At the r2SCAN+rVV10 level, Be2Sn2SbP3 (C2) shows a mass density of 4.53 g/cm3, a formation energy with respect to competing phases of 49 meV per atom and a cohesive energy of the solid of 3.70 eV per atom. According to DFT-r2SCAN, Sm2MgSe4 (Fd-3m) has an elastic shear modulus of 20 GPa and a Young's modulus E of 54 GPa. At the r2SCAN, with HSE06's ε∞ level, Cu2MnSiS4 (I-4) shows a max. Gamma-point phonon frequency (incl. LO/TO splitting) of 523 1/cm. According to G₀W₀@r2SCAN, orthorhombic CaHfO3 has a G0W0 Fermi surface complexity factor for holes of 1.4, a m_h* (G0W0, lightest direction) of 0.78 m_e, a G0W0 hole effective mass along the heaviest direction of 3.73 m_e, an assured hole complexity factor (G0W0) of 1.4 and an assured hole density-of-states effective mass (G0W0) of 1.87 m_e. At the DFT-r2SCAN level, FeCo3 (Pm-3m) shows a maximum local moment m_max of 2.92 μ_B, a saturation magnetization of 2.15 T, a magnitude of the spin polarization at the Fermi level of 54 % and an energy by which FM order is favored over the best competing order of 191 meV per magnetic atom. At the DFT-r2SCAN level, ilmenite-type ZnMnO3 shows a mass density of 5.74 g/cm3, a formation energy with respect to competing phases of 9 meV per atom and a cohesive energy of the solid of 4.51 eV per atom. According to DFT-r2SCAN, Nb2CuSi2 (P4/mbm) has a magnetic moment of 0.00 Bohr magnetons per atom. At the DFT-r2SCAN level, ZnIn2SnP4 (I-4) shows a cell volume per atom of 24.1 Å³ per atom. According to AMSET without the carriers' screening of phonons (r2SCAN's bands fitted to HSE06's, with spin-orbit coupling), Cs2SnSe3 (C2/m) has an AMSET-calculated electron mobility μ_e at 900 K of 1 cm² V⁻¹ s⁻¹, a (S²σ)_max (n-type, T = 900 K, AMSET) of 1.2 μW/(cm K²), an n-type Seebeck coefficient S (10¹⁹ cm⁻³, 900 K, AMSET) of -486 uV/K, a peak n-type ZT at 900 K with an assumed lattice thermal conductivity of 0.10, an AMSET-calculated n-type mobility at 900 K along the axis with the second-highest mobility of 1 cm² V⁻¹ s⁻¹ and a polar optical phonon scattering rate of electrons in the pure crystal at 900 K of 1233.4 per ps. According to Boltzmann equation in the hybrid HSE06, with Te's mass set to 300, CuMgInTe3 (Cm) (temperature: 300, mass of: Te, mass: 300.0) has a relative coherence contribution to the lattice thermal conductivity at 300 K (BTE, HSE06, mass of one element modified) of 0.48 %, a 4ph share of the total scattering rate of heat-carrying phonons at 300 K (HSE06 phonon BTE, mass substitution on one element) of 19.3 %, a MFP above which phonons carry half of the heat at 300 K (HSE06 Boltzmann transport, mass of one element altered) of 209.8 nm, a κ_lat(300 K) along the a axis from the BTE with HSE06 force constants and mass substitution on one element of 6.06 W m-1 K-1, a BTE-calculated LTC along the b axis at 300 K using the HSE06 hybrid functional with one element assigned a different mass of 7.65 W m-1 K-1 and a HSE06 phonon thermal conductivity in the c direction at 300 K from the Boltzmann transport equation with the mass of one atomic species changed of 6.01 W m-1 K-1. At the DFT-HSE06 level, BaLaCuS3 (Pnma) shows a calculated band-gap energy of 1.92 eV. According to the Bethe-Salpeter equation (on r2SCAN's bands, from G0W0's gap), alpha-Mg2V2O7 (P21/c) has a calculated excitation energy of the lowest bright exciton (using the G0W0 quasiparticle gap) of 3.93 eV. According to HISS, GaGeS3 (P-31m) has a calculated HISS band gap of 2.34 eV and a calculated difference between the lowest direct and fundamental band gaps (E_dir − E_g) in HISS of 0.69 eV. At the r2SCAN+U level, LiMnVO4 (Cmcm) shows a mass density of 3.71 g/cm3 and a formation energy with respect to competing phases of -5 meV per atom. According to optB86b-vdW, HgAsP (P3m1) has a ΔH_f of 0.06 eV per atom. According to G₀W₀@r2SCAN+U, V3MoO6 (R3) (start: r²SCAN+U) has an E_g (G₀W₀ on r²SCAN+U) of 1.17 eV, a minimum direct quasiparticle gap within a single spin channel (G_0W_0, r²SCAN+U starting point) of 1.21 eV, a conduction band edge spin splitting (G0W0 on r2SCAN+U) of 0.00 eV and a spin splitting ΔE_VBM (G₀W₀/r²SCAN+U) of 0.00 eV. At the DFT-r2SCAN level, La2Mn3FeSi4 (P-4m2) shows a mass density of 5.65 g/cm3, a formation energy with respect to competing phases of 12 meV per atom, a cohesive energy of the solid of 4.68 eV per atom and a density of states at the Fermi level of 0.27 per eV per atom. According to DFT-r2SCAN, a (010)-oriented surface of Cu2CdGeSe2S2 (Pmn21) has an IP of 5.20 eV. At the MPB, on r2SCAN+rVV10 with the gap of HSE06 level, tetragonal TlInTe2 (remark: the shortest wavelength that was tried) shows a shortest wavelength with anomalous dispersion in a waveguide of 1471 nm. According to DFT-r2SCAN, α-Mg2GeO4 has a mass density of 4.04 g/cm3, a formation energy with respect to competing phases of 18 meV per atom and a cohesive energy of the solid of 5.22 eV per atom. When Mg2GeO4 (Pnma) is measured, the density is 4.029 g/cm³ (olivine, single crystal, 298 K). At the Boltzmann equation in PET-MAD, on a structure that the potential relaxed and DFT didn't, with Y's mass set to 138.9 level, LiYCl4 (I41/a) (temperature: 300, mass of: Y, mass: 138.9) shows a mean phonon thermal conductivity at 300 K from ML-potential Boltzmann transport with mass substitution on one element of 1.33 W m-1 K-1, a κ_L along the highest-κ_L direction with one element's mass modified (BTE, MLIP, 300 K) of 1.35 W m-1 K-1, a lattice thermal conductivity along the least conductive direction at 300 K (BTE, machine-learned potential, atomic mass of one element changed) of 1.30 W m-1 K-1, a MLIP-BTE phonon thermal conductivity anisotropy factor (highest/lowest direction) at 300 K with one element's atomic mass modified of 1.03, an average isotopically pure lattice thermal conductivity at 300 K (BTE, machine-learning potential, atomic mass of one element changed) of 1.34 W m-1 K-1 and an average phonon linewidth-to-frequency ratio at 300 K from the Boltzmann transport equation using a machine-learned potential with the mass of one element altered of 5.20 %. According to DFT-r2SCAN, a (10-12)-oriented surface of Hf5Ge3 (P63/mcm) has a work function Φ of 3.96 eV. At the r2SCAN, at 300 K with vibrations level, Ca4Ta2O9 (P-3c1) shows a r2SCAN volume at 300 K including vibrational effects of 13.60 Å³ per atom. At the r2SCAN+rVV10 level, BaAuIn2Sn (I4mm) shows a calculated band-gap energy of 0.00 eV. According to r2SCAN, at 300 K with vibrations, V2GaC (P63/mmc) has a r2SCAN volume at 300 K including vibrational effects of 11.89 Å³ per atom. At the r2SCAN+rVV10 level, Pb3TiO5 (P21) shows a magnetic moment of 0.00 Bohr magnetons per atom. At the r2SCAN+rVV10 level, BaSbSe2F (P-1) shows a mass density of 5.35 g/cm3, a formation energy with respect to competing phases of -14 meV per atom and a cohesive energy of the solid of 4.20 eV per atom. According to DFT-r2SCAN, Zr4NiGe (I422) has an elastic shear modulus of 34 GPa and a Young's modulus E of 92 GPa. At the DFT-r2SCAN level, a (100)-oriented surface of HfTa3C4 (Pm-3m) shows a surface formation energy of 1.71 J/m^2. At the DFT-HSE06 level, YGaO3 (R-3) shows a lattice thermal conductivity along the most conductive direction at 300 K from the Boltzmann transport equation with HSE06 of 6.03 W m-1 K-1. At the DD-RSH-CAM with spin-orbit coupling level, InSiO3 (P-31m) shows a calculated band-gap energy of 4.74 eV. According to r2SCANh, BaCaTi2O6 (I4mm) (remark: without LO-TO splitting) has a highest optical phonon frequency at Γ of 839 1/cm.